Calculated properties

| Compound | Case | Theory | Remark | Distance from the Cd atom to its nearest neighbour, F (charge +1) [Å] | Displacement of the Cd atom from the lattice site (charge +1) [Å] | Distance from the Cd atom to its nearest neighbour, F (charge 0) [Å] | Displacement of the Cd atom from the lattice site (charge 0) [Å] | Distance from the Cd atom to its nearest neighbour, F (charge -1) [Å] | Displacement of the Cd atom from the lattice site (charge -1) [Å] |
|---|---|---|---|---|---|---|---|---|---|
| α-AlF3 | Cd(Al) defect | HSE06 | this charge state isn't settled | 2.02 | 0.00 | 2.02 | 0.01 | 2.12 | 0.00 |